DFT results

compound & symmetry & case & functional & work function Φ [eV] \\
\hline
Zr₄Cu₃ & I4/mmm, No. 139 & (112) surface plane & r2SCAN & 3.38 \\
Ti₅N₂ & C2/c, No. 15 & (112) surface plane & PBEsol & 4.07 \\
Nb2W3Mo4 & P-3m1 & (11-20) surface & r2SCAN & 4.58 \\
Y₂InGe₂ & P4/mbm, No. 127 & (110) surface plane & r2SCAN & 3.53 \\
Ca₃Zn₃Ga₈ & Immm, No. 71 & (001) surface plane & r2SCAN & 3.55 \\
Y₅AuTe₄ & I4/m, No. 87 & (001) surface plane & r2SCAN+rVV10 & 3.24 \\
Ta₄Fe₄Si₇ & I4/mmm, No. 139 & (310) surface plane & r2SCAN & 4.63 \\
Li₆Ba₂Mg & C2/m, No. 12 & (311̄) surface plane & r2SCAN+rVV10 & 2.66 \\
TaIr₅Al₄ & P4/mmm, No. 123 & (105) surface plane & r2SCAN+rVV10 & 5.15 \\
Ti4Zn2O & C2/m & (20-3) surface & r2SCAN & 3.77 \\
Nb3S2 & I4/mmm & (001) surface & r2SCAN+rVV10 & 4.16 \\
Li₃MgAg₆ & P2₁/m, No. 11 & (102̄) surface plane & r2SCAN & 3.66 \\
LaAu2In3 & C2/m & (100) surface & r2SCAN & 4.02 \\
ScMgCo₄B₄ & Cmmm, No. 65 & (010) surface plane, no spin & r2SCAN & 3.18 \\
YAl₂Si₂ & P3̄m1, No. 164 & (101̄2) surface plane & r2SCAN & 4.26 \\
Hf₃Ni₄Ge₄ & Immm, No. 71 & (121) surface plane, no spin & r2SCAN & 4.41 \\
Sr3AgSn3 & C2/m & (10-1) surface & r2SCAN & 2.94 \\
CeNi2As2 & I4/mmm & (103) surface & r2SCAN & 3.76 \\
Ta₂Ni₃Ru₃ & Pmmm, No. 47 & (112) surface plane & r2SCAN & 4.92 \\
Ca2Fe7O11 & C2/m & (10-1) surface & r2SCAN+rVV10 & 4.10 \\
Ca₂AuZn₅ & Cmcm, No. 63 & (130) surface plane & r2SCAN & 3.44 \\
La₂Cu₉In₃ & Pnnm, No. 58 & (100) surface plane & r2SCAN & 3.74 \\
Ta₄Nb₄Ru & I4/mmm, No. 139 & (211) surface plane & r2SCAN & 4.01 \\
LaIr3Ge2 & P6/mmm & (20-21) surface & r2SCAN+rVV10 & 4.15 \\
TiPtSi & Pnma, No. 62 & (100) surface plane & r2SCAN & 3.12 \\
In₂BiSe & P3̄m1, No. 164 & (112̄1) surface plane & r2SCAN+rVV10 & 4.40 \\
LiMg2Ag2 & I4/mmm & (001) surface & r2SCAN & 3.40 \\
MoSi2-type Ti2Pd & I4/mmm & (107) surface & r2SCAN & 3.76 \\
Au₅InSi & P4/mmm, No. 123 & (101) surface plane & r2SCAN & 4.52 \\
Zr₂Ni₃Si & P6₃/mmc, No. 194 & (112̄0) surface plane, no spin & r2SCAN & 4.47 \\
Zr₂AlGe & P2₁/m, No. 11 & (012) surface plane & r2SCAN & 4.26 \\
PrIrCl & R3̄m, No. 166 & (0001) surface plane & r2SCAN+rVV10 & 4.54 \\